Computed values

We ran HSE06+D3 on C5H11NO5 (Cc, #9) and found that its maximum first-shell bond length around hydrogen is 1.092 Å.

When C34H26 (P-1, #2) is calculated with rVV10, the maximum first-shell bond length around hydrogen is 1.094 Å.